Computed values

CaB₃O₃(OH)₅·4H₂O (space group P2₁/c, monoclinic) by r2SCAN+rVV10 → energy of cohesion 4.62 eV per atom